Calculated properties

[hybrid DFT (HSE06)] alpha-quartz GeO2 (P3121), vacancy of O, charge +1, spin 1/2, about C1 symmetry (remark: this charge is never the stable one): net spin on all the Ge atoms = 0.64 electrons, net spin on all the O atoms = 0.36 electrons
[ωB97M-V//ωB97X-D3(BJ)] gaseous PdCp(allyl), name: (allyl)(cyclopentadienyl)palladium (remark: not checked against measurements): vertical ionization energy = 7.17 eV, adiabatic ionization energy = 6.90 eV, adiabatic electron affinity (the anion is rearranged) = 0.50 eV, anion vertical detachment energy (the anion is rearranged) = 1.43 eV
[DFT (r2SCAN)] InGaZnO4 (P2/m), Pt on Ga's site, Ga and Zn ordered in rows, charge +1, atom: O with 1 Pt at 1.97 Å, 2 Zn at 2.03 to 2.06 Å and 1 Ga at 2.19 Å, 2.0 Å from the defect: Bader charge of O (ground state) = -1.00 e
[transition-state theory on HSE06-D3(BJ)//r²SCAN+rVV10] Si(100)-(2×1), with one H on each dimer atom, reaction Si-H* + Ru(cymene)(chd) → Si-Ru(cymene)(chd·H)* (Ru(cymene)(chd) = (1,3-cyclohexadiene)(p-cymene)ruthenium), 1.18 nm² cell, gas at 10 Pa (remark: r2SCAN+rVV10 missed its lab check on sticking probabilities; a lower path may exist; crowded by its periodic images; the saddle covers only part of the step; with estimated vibrations): Arrhenius activation energy of the reaction from the adsorbed state (250 °C) = 1.61 eV, log10 of the rate constant of the reaction from the adsorbed state in s⁻¹ (250 °C) = -2.2, log10 of the forward rate per site in s⁻¹, ignoring the reverse reaction (250 °C) = -8.4
[rev-vdW-DF2] CHCHCHCHCH adsorbed on Al-terminated theta-CuAl₂(001): shortest bond from adsorbate C to surface Al = 1.94 Å, longest C-C bond length within the adsorbate = 1.52 Å
[DFT (LDA)] perovskite SrTiO3 with 1 Y for Ti and 1 Ta for Ti in 8 formula units, lowest arrangement found, stress-free, space group P1, pseudocubic axes a ≤ b ≤ c (remark: the same calculation in PBEsol on the r2SCAN+rVV10 structure missed its lab check): optical permittivity along a = 5.56, optical permittivity along b = 5.55, optical permittivity along c = 5.37
[ωB97M-V/SMD//B3LYP-D4 with 12 explicit outer waters] [Ni(C₂H₇NO)₂(H₂O)₂]2+ in water, octahedral, triplet, ligand bound by 2 alcohol OH and 2 amine N, protonated at coordinated alcohol O ×2; ligand, in any protonation state: ethanolamine: total intrinsic atomic orbital charge on the outer waters = 0.31 e
[HSE06 ΔSCF on r²SCAN geometries] non-crystalline In-Zn oxide of metal composition In:Zn = 1:1, O atom (neighbours Zn at 1.87 Å (which has 4 O), Zn at 1.91 Å (4 O), In at 2.00 Å (5 O)), defect-free quenched configuration #1 (remark: not checked against measurements; a learned potential made the glass): core-level O 1s binding-energy shift (relative to its element's mean in the defect-free film) = -0.19 eV